Simulation summary

Within HSE06 + spin-orbit coupling, free carriers (electrons) in Ag₂MgSnS₄ (#111) is found to have a 600 K Seebeck coefficient when doped to 1e+18 carriers per cubic centimeter of -421 μV K⁻¹, a 600 K Seebeck coefficient when doped to 1e+19 carriers per cubic centimeter of -236 μV K⁻¹ and a 600 K Seebeck coefficient when doped to 1e+20 carriers per cubic centimeter of -107 μV K⁻¹.
P-type carriers in potassium bromoplatinite (#123) was studied in HSE06 + spin-orbit coupling, where its 600 K Seebeck coefficient when doped to 1e+18 carriers per cubic centimeter equals 732 μV K⁻¹, its 600 K Seebeck coefficient when doped to 1e+19 carriers per cubic centimeter equals 534 μV K⁻¹, its 600 K Seebeck coefficient when doped to 1e+20 carriers per cubic centimeter equals 338 μV K⁻¹ and its 600 K Seebeck coefficient when doped to 1e+21 carriers per cubic centimeter equals 154 μV K⁻¹.
Within r²SCAN + spin-orbit coupling, free carriers (electrons) in Ba₂Se₃S (#1) (remark: The undoped crystal's own electrons and holes change the coefficient by 10 μV/K or more up to 10¹⁸ per cm³ at 900 K, and the second set's often at heavier doping and lower temperature too. Those values hang on the gap, and on giving electrons and holes the same relaxation time. r2SCAN usually makes a gap too narrow. HSE06 gives these bands a gap of 1.67 eV) is found to have a 600 K Seebeck coefficient when doped to 1e+18 carriers per cubic centimeter of -663 μV K⁻¹, a 600 K Seebeck coefficient when doped to 1e+19 carriers per cubic centimeter of -464 μV K⁻¹, a 600 K Seebeck coefficient when doped to 1e+20 carriers per cubic centimeter of -266 μV K⁻¹ and a 600 K Seebeck coefficient when doped to 1e+21 carriers per cubic centimeter of -75 μV K⁻¹.
Within HSE06 + spin-orbit coupling, electrons in BiNbO4 (Cmc21) is found to have a 600 K Seebeck coefficient when doped to 1e+18 carriers per cubic centimeter of -580 μV K⁻¹, a 600 K Seebeck coefficient when doped to 1e+19 carriers per cubic centimeter of -383 μV K⁻¹, a 600 K Seebeck coefficient when doped to 1e+20 carriers per cubic centimeter of -197 μV K⁻¹ and a 600 K Seebeck coefficient when doped to 1e+21 carriers per cubic centimeter of -66 μV K⁻¹.
P-type carriers in BiAl₂S₄ (#126) was studied in r²SCAN + spin-orbit coupling, where its 600 K Seebeck coefficient when doped to 1e+18 carriers per cubic centimeter equals 695 μV K⁻¹, its 600 K Seebeck coefficient when doped to 1e+19 carriers per cubic centimeter equals 496 μV K⁻¹, its 600 K Seebeck coefficient when doped to 1e+20 carriers per cubic centimeter equals 300 μV K⁻¹ and its 600 K Seebeck coefficient when doped to 1e+21 carriers per cubic centimeter equals 114 μV K⁻¹.
Within r²SCAN + spin-orbit coupling, free carriers (electrons) in CsCdAuS₂ (#67) is found to have a 600 K Seebeck coefficient when doped to 1e+18 carriers per cubic centimeter of -566 μV K⁻¹, a 600 K Seebeck coefficient when doped to 1e+19 carriers per cubic centimeter of -369 μV K⁻¹, a 600 K Seebeck coefficient when doped to 1e+20 carriers per cubic centimeter of -184 μV K⁻¹ and a 600 K Seebeck coefficient when doped to 1e+21 carriers per cubic centimeter of -54 μV K⁻¹.
Within HSE06 + spin-orbit coupling, free carriers (electrons) in Al₂SnO₄ (#40) is found to have a 600 K Seebeck coefficient when doped to 1e+18 carriers per cubic centimeter of -658 μV K⁻¹, a 600 K Seebeck coefficient when doped to 1e+19 carriers per cubic centimeter of -460 μV K⁻¹, a 600 K Seebeck coefficient when doped to 1e+20 carriers per cubic centimeter of -271 μV K⁻¹ and a 600 K Seebeck coefficient when doped to 1e+21 carriers per cubic centimeter of -102 μV K⁻¹.
Holes in BiGa2O2(AsO4) (C2/c) was studied in HSE06 + spin-orbit coupling, where its 600 K Seebeck coefficient when doped to 1e+18 carriers per cubic centimeter equals 775 μV K⁻¹, its 600 K Seebeck coefficient when doped to 1e+19 carriers per cubic centimeter equals 577 μV K⁻¹, its 600 K Seebeck coefficient when doped to 1e+20 carriers per cubic centimeter equals 379 μV K⁻¹ and its 600 K Seebeck coefficient when doped to 1e+21 carriers per cubic centimeter equals 186 μV K⁻¹.
Free carriers (electrons) in HfTi₂Ni₃PdAs₄ (#6) was studied in r²SCAN + spin-orbit coupling (remark: The undoped crystal's own electrons and holes change the coefficient by 10 μV/K or more up to 10²¹ per cm³ at 300 K, up to 10²¹ at 600 K and up to 10²¹ at 900 K, and the second set's often at heavier doping and lower temperature too. Those values hang on the overlap, and on giving electrons and holes the same relaxation time. r2SCAN can close a real gap. HSE06 gives these bands no gap), where its 600 K Seebeck coefficient when doped to 1e+18 carriers per cubic centimeter equals -6 μV K⁻¹, its 600 K Seebeck coefficient when doped to 1e+19 carriers per cubic centimeter equals -6 μV K⁻¹, its 600 K Seebeck coefficient when doped to 1e+20 carriers per cubic centimeter equals -14 μV K⁻¹ and its 600 K Seebeck coefficient when doped to 1e+21 carriers per cubic centimeter equals -62 μV K⁻¹.
Within r²SCAN + spin-orbit coupling, electrons in Mg2ZnSe2S (Cmc21) is found to have a 600 K Seebeck coefficient when doped to 1e+18 carriers per cubic centimeter of -387 μV K⁻¹, a 600 K Seebeck coefficient when doped to 1e+19 carriers per cubic centimeter of -198 μV K⁻¹ and a 600 K Seebeck coefficient when doped to 1e+20 carriers per cubic centimeter of -63 μV K⁻¹.
Free carriers (electrons) in double perovskite Ca₂GaTaO₆ was studied in r²SCAN + spin-orbit coupling, where its 600 K Seebeck coefficient when doped to 1e+18 carriers per cubic centimeter equals -750 μV K⁻¹, its 600 K Seebeck coefficient when doped to 1e+19 carriers per cubic centimeter equals -551 μV K⁻¹, its 600 K Seebeck coefficient when doped to 1e+20 carriers per cubic centimeter equals -356 μV K⁻¹ and its 600 K Seebeck coefficient when doped to 1e+21 carriers per cubic centimeter equals -177 μV K⁻¹.
Free carriers (electrons) in AgInGeSe₄ (#82) was studied in HSE06 + spin-orbit coupling, where its 600 K Seebeck coefficient when doped to 1e+18 carriers per cubic centimeter equals -351 μV K⁻¹, its 600 K Seebeck coefficient when doped to 1e+19 carriers per cubic centimeter equals -169 μV K⁻¹ and its 600 K Seebeck coefficient when doped to 1e+20 carriers per cubic centimeter equals -54 μV K⁻¹.
Within r²SCAN + spin-orbit coupling, free carriers (electrons) in Cs₂Pd₃Se₄ (#69) (remark: The undoped crystal's own electrons and holes change the coefficient by 10 μV/K or more up to 10¹⁸ per cm³ at 900 K, and the second set's often at heavier doping and lower temperature too. Those values hang on the gap, and on giving electrons and holes the same relaxation time. r2SCAN usually makes a gap too narrow. HSE06 gives these bands a gap of 1.80 eV) is found to have a 600 K Seebeck coefficient when doped to 1e+18 carriers per cubic centimeter of -723 μV K⁻¹, a 600 K Seebeck coefficient when doped to 1e+19 carriers per cubic centimeter of -525 μV K⁻¹, a 600 K Seebeck coefficient when doped to 1e+20 carriers per cubic centimeter of -327 μV K⁻¹ and a 600 K Seebeck coefficient when doped to 1e+21 carriers per cubic centimeter of -133 μV K⁻¹.
Holes in Mg2Mo3O8 (P63mc) was studied in HSE06 + spin-orbit coupling (remark: The holes are so heavy that they may hop rather than move in bands, which the calculation assumes), where its 600 K Seebeck coefficient when doped to 1e+18 carriers per cubic centimeter equals 860 μV K⁻¹, its 600 K Seebeck coefficient when doped to 1e+19 carriers per cubic centimeter equals 662 μV K⁻¹, its 600 K Seebeck coefficient when doped to 1e+20 carriers per cubic centimeter equals 464 μV K⁻¹ and its 600 K Seebeck coefficient when doped to 1e+21 carriers per cubic centimeter equals 264 μV K⁻¹.
Within HSE06 + spin-orbit coupling, p-type carriers in strontium magnesium tungstate (#225) is found to have a 600 K Seebeck coefficient when doped to 1e+18 carriers per cubic centimeter of 807 μV K⁻¹, a 600 K Seebeck coefficient when doped to 1e+19 carriers per cubic centimeter of 609 μV K⁻¹, a 600 K Seebeck coefficient when doped to 1e+20 carriers per cubic centimeter of 411 μV K⁻¹ and a 600 K Seebeck coefficient when doped to 1e+21 carriers per cubic centimeter of 217 μV K⁻¹.
P-type carriers in KNaSO₄ (#164) was studied in r²SCAN + spin-orbit coupling (remark: The holes are so heavy that they may hop rather than move in bands, which the calculation assumes), where its 600 K Seebeck coefficient when doped to 1e+18 carriers per cubic centimeter equals 867 μV K⁻¹, its 600 K Seebeck coefficient when doped to 1e+19 carriers per cubic centimeter equals 669 μV K⁻¹, its 600 K Seebeck coefficient when doped to 1e+20 carriers per cubic centimeter equals 471 μV K⁻¹ and its 600 K Seebeck coefficient when doped to 1e+21 carriers per cubic centimeter equals 272 μV K⁻¹.